1. Ga4AlP2As3 (R3m), -2.25% isotropic strain within the (0001) plane: GGA-PBEsol calculated band-gap energy 0.93 eV
2. Y2ScInN4 (Cm), -2.25% uniaxial strain along [100], other dimensions held: GGA-PBE mean NN distance 2.307 Å, shortest Sc–neighbor distance in the first coordination shell 2.240 Å, maximum first-shell bond length around scandium 2.354 Å
3. MnPTe3 (C2): LDA net spin moment 0.01 μ_B/atom
4. yttrium scandium aluminum nitride (YScAlN3) (Amm2): r²SCAN V/N 12.1 Å³/atom
5. YCuAl (P-62m): GGA-PBEsol V/N 18.6 Å³/atom
6. scandium indium aluminum oxide (ScInAl2O6) (R3): GGA-PBE electron band mass 0.42 m0
7. cesium tin fluoride (Cs2SnF6) (Fm-3m), at a pressure of 5 GPa: GGA-PBEsol unit-cell edge length a 8.545 Å, crystal density 5.307 g/cm³, mean NN distance 2.213 Å, average Sn-site bond length (6 nearest neighbors) 1.981 Å
8. AgCrP2Se6, two-dimensional structure, uniaxial ΔL/L0 = +3.6% along the in-plane direction orthogonal to a shortest lattice vector: GGA-PBEsol valence band maximum below the vacuum level 5.39 eV
9. Fe3SeO6 (P-1): PBE+U unit-cell edge length a 6.058 Å, lattice parameter b 6.063 Å, c-axis lattice parameter 6.112 Å
10. niobium titanium silicide (NbTiSi4) (F222): PET-OMat-S (machine-learned potential) (remark: without LO-TO splitting) ω_max(Γ) 416 cm-1
11. sodium lithium fluoride (Na2Li3F5) (I4/mmm), +1.5% isotropic strain within the (001) plane: PW91 (remark: doubtful) orientationally averaged effective hole mass (harmonic average) 3.485 m0
12. B27 TiSi: optB88-vdW electronic DOS in a window of about ±0.2 eV centered on the Fermi energy 0.318 states/eV per atom